Simulation summary

## SnPbS<sub>2</sub> (P4/mmm, No. 123)
PBE0 results
remark: doubtful: it includes the strain energy of another functional's geometry
mixing enthalpy with respect to Fm-3m PbS and Fm-3m SnS: 18.55 meV/atom

## Al5P4As (I-4), (100) surface, 17.4 Å film
GGA-PBEsol results
mean nearest-neighbor separation: 2.359 angstrom
film thickness measured between the outermost atomic centers: 16.63 angstrom
minimum distance between any two atoms: 2.298 angstrom

## PbSiO<sub>3</sub> (Pm-3m, No. 221), neutral V<sub>O</sub>, cell size N<sub>atoms</sub> = 40
LAK results
calculated widest DOS gap near the Fermi level E<sub>F</sub>: 1.316 eV
calculated energy of the lowest unoccupied state relative to the highest occupied state: 1.316 eV

## Ga<sub>2</sub>BP<sub>3</sub> (Pm, No. 6)
SevenNet-0+D3(BJ) (machine-learned potential) results
VRH shear modulus G: 33.36 GPa
E<sub>VRH</sub>: 89.24 GPa
VRH Poisson's ratio: 0.338
Vickers hardness predicted by an empirical model: 5.037 GPa
aggregate compressional wave velocity V<sub>P</sub>: 5.820 km/s
transverse acoustic velocity v<sub>T</sub> in polycrystalline form: 2.882 km/s

## RhIrO<sub>4</sub> (Cmmm, No. 65), (010) slab, 9.5 Å thick film
GGA-PBEsol results
mean nearest-neighbor separation: 1.947 angstrom
film thickness measured between the outermost atomic centers: 8.792 angstrom
minimum distance between any two atoms: 1.925 angstrom

## LaBC (I4mm, No. 107), (100) slab, 8.0 Å thick film
GGA-PBEsol results
surface energy: 0.53 J/m^2

## Na<sub>2</sub>Ga<sub>3</sub> (I4/mmm, No. 139)
PET-MAD-S 1.6 (machine-learned potential) results
cell volume per atom: 23.0 Å3/atom

## rutile WO<sub>2</sub> (P4<sub>2</sub>/mnm, No. 136), (001) slab, 5.3 Å thick film
LDA results
E<sub>vac</sub> − E<sub>F</sub>: 4.15 eV
experiment: WO2 (P21/c): work function 4.95 eV

## hexagonal Ge<sub>2</sub>Bi<sub>2</sub>Te<sub>5</sub>, neutral V<sub>Te</sub> (next to 6 Ge), 36-atom supercell, referenced to the pure elements
r²SCAN+rVV10 results
energy of formation: 2.58 eV

## HfTiSi<sub>4</sub> (F222, No. 22), neutral Ti<sub>Si</sub> (10-fold site), cell size N<sub>atoms</sub> = 36
GGA-PBEsol results
mean radial shift ⟨Δr⟩ of the defect's first neighbours (negative if inward): 0.021 angstrom
max. displacement of host atoms: 0.186 angstrom

## TiTaSi<sub>4</sub> (F222, No. 22), neutral V<sub>Ti</sub>, cell size N<sub>atoms</sub> = 36
GGA-PBE results
mean radial shift ⟨Δr⟩ of the defect's first neighbours (negative if inward): -0.030 angstrom
max. displacement of host atoms: 0.142 angstrom

## Ca<sub>2</sub>PbO<sub>4</sub> (Pbam, No. 55), (010) slab, 14.9 Å thick film
PET-OMAD-S (machine-learned potential) results
surface energy: 1.08 J/m^2

## HfSSe, sheet
PW91 results
calculated widest DOS gap near the Fermi level E<sub>F</sub>: 0.906 eV
calculated energy of the lowest unoccupied state relative to the highest occupied state: 0.906 eV

## ScAl<sub>5</sub>N<sub>6</sub> (C2/m, No. 12), S<sub>N</sub> (site 2 of 2), 1 of 18 replaced
WC results
remark: doubtful: it includes the strain energy of another functional's geometry
substitution energy E<sub>sub</sub>: 4.66 eV

## Pb<sub>2</sub>Si<sub>4</sub>C<sub>5</sub>Ge (Cm, No. 8)
PET-OMat-S (machine-learned potential) results
θ<sub>D</sub> from the mean sound velocity: 504.1 K

## Bi2AsSb3Se4Te5, sheet
GGA-PBE results
remark: doubtful
ionization potential (IP): 4.90 eV

## ZrSiC<sub>2</sub> (R3m, No. 160)
GGA-PBEsol results
electron effective mass m*: 0.49 m₀

## HfZrO<sub>4</sub> (I4<sub>1</sub>/a, No. 88), (110) slab, 3.6 Å thick film
HSE06@PBE results
calculated lowest direct bandgap: 5.651 eV

## tetragonal HfO<sub>2</sub>, (100) slab, 9.0 Å thick film
revPBE results
ionization potential (IP): 4.79 eV

## AlGa<sub>3</sub>Sb<sub>4</sub> (P-43m, No. 215)
GGA-PBE results
mixing enthalpy with respect to F-43m GaSb and F-43m AlSb: 3.261 meV/atom

## WMoSe<sub>3</sub>Te (P3m1, No. 156), neutral V<sub>W</sub>, 24-atom supercell, referenced to the pure elements
GGA-PBE results
remark: doubtful: it includes the strain energy of another functional's geometry
energy of formation: 4.46 eV

## ZnN<sub>2</sub>H<sub>4</sub>Se (P2<sub>1</sub>, No. 4), Cu<sub>Zn</sub>, 1 of 4 replaced
PET-OMat-S (machine-learned potential) results
substitution energy E<sub>sub</sub>: 1.60 eV

## Fe<sub>2</sub>CoNi<sub>3</sub> (C2, No. 5)
PET-OMat-S (machine-learned potential) results
compression modulus: 186 GPa

## FeNiB<sub>2</sub> (Pmn2<sub>1</sub>, No. 31), (010) slab, 10.4 Å thick film
r²SCAN results
remark: doubtful
density of states N(E) averaged over approximately E<sub>F</sub> ± 0.2 eV: 0.552 states/eV per atom

## V3Bi2 (R-3m)
PET-MAD-S 1.6 (machine-learned potential) results
cell volume per atom: 19.4 Å3/atom

## Mg2H2O3 (P-3m1), N substituting for O (6-fold site), 1 in 12
r²SCAN+D3(BJ) results
net spin magnetization integrated over the cell: 1 μB
maximum local spin moment: 0.566 μB

## Ti2CSi (Pmn21), (100) surface, 6.0 Å film
r²SCAN+rVV10 results
remark: doubtful: it includes the strain energy of another functional's geometry
surface energy: 2.29 J/m^2

## Ir<sub>2</sub>B<sub>3</sub> (C2/m, No. 12), (100) slab, 10.5 Å thick film
r²SCAN results
remark: doubtful: it includes the strain energy of another functional's geometry
surface energy: 1.36 J/m^2

## GeSi2N4 (P21/m), (010) surface, 5.9 Å film
HSE results
ionization potential (IP): 7.02 eV

## stishovite (SiO<sub>2</sub>) (P4<sub>2</sub>/mnm, No. 136), (110) slab, 5.9 Å thick film
GGA-PBEsol results
surface energy: 1.06 J/m^2
experiment: SiO2 (amorphous): mean surface energy 0.259 J/m² (296 K, surface in air, HF solution calorimetry)

## Pd3PtTe4 (P-3m1), (10-10) surface, 3.6 Å film
r²SCAN results
E<sub>vac</sub> − E<sub>F</sub>: 4.75 eV

## orthorhombic PdGe, (001) slab, 6.3 Å thick film
GGA-PBE results
mean nearest-neighbor separation: 2.511 angstrom
film thickness measured between the outermost atomic centers: 5.154 angstrom
minimum distance between any two atoms: 2.508 angstrom